DFT (r2SCAN) gives the (10-1) surface of Hf2TiPd4As4 (Pm) (ending in As over Pd and, on the other side, ending in Pd over Pd, As, Pd and Ti) a mean surface excess energy per unit area of 1.21 J m⁻² and a directionally averaged mean tensile surface stress f of 0.7 N/m. DFT (r2SCAN) predicts that the rhombohedral MnFe3Si4(11-20) surface (R3) (terminated by a half layer of Si, with FeSi beneath and, on the other side, terminated by a half layer of Si, with Si and MnSi beneath) has a mean surface excess energy per unit area of 2.09 J m⁻² and a directionally averaged mean tensile surface stress f of 1.2 N/m. DFT (r2SCAN) gives the tetragonal BaIrGe3(001) surface (I4mm) (Ba-terminated, with Ge beneath and, on the other side, Ir-terminated, with 2 Ge beneath) a mean surface excess energy per unit area of 1.19 J m⁻² and a directionally averaged mean tensile surface stress f of 0.6 N/m. DFT (r2SCAN) gives the antiperovskite La3AlC(111) surface (C-terminated, with La3Al beneath and, on the other side, La3Al-terminated, with C beneath) a mean surface excess energy per unit area of 0.83 J m⁻² and a directionally averaged mean tensile surface stress f of 1.3 N/m. DFT (r2SCAN) gives the (10-11) surface of Y3ScAl8 (R3m) (ending in half a plane of Al over Y, 3 Al, Y, Al and Sc and, on the other side, ending in half a plane of Al over Y, 3 Al and Sc) a mean surface excess energy per unit area of 1.39 J m⁻² and a directionally averaged mean tensile surface stress f of 1.5 N/m. DFT (r2SCAN) gives the (001) surface of ScHf3Si4 (Pm) (ending in half a plane of Sc over Si and, on the other side, ending in half a plane of Sc over Hf) a mean surface excess energy per unit area of 2.29 J m⁻² and a directionally averaged mean tensile surface stress f of 1.4 N/m. DFT (r2SCAN) predicts that the (001) surface of L10 TiGa (P4/mmm) (ending in Ti over Ga and, on the other side, ending in Ga over Ti) has a mean surface excess energy per unit area of 2.40 J m⁻² and a directionally averaged mean tensile surface stress f of 0.7 N/m. DFT (r2SCAN) gives the trigonal ordered Sc4.5Al1.5N(10-11) surface (P-3m1) (Sc3Al3-terminated, with Sc6N2 beneath and, on the other side, Sc6N2-terminated, with Sc3Al3 beneath) a mean surface excess energy per unit area of 1.40 J m⁻² and a directionally averaged mean tensile surface stress f of 1.6 N/m.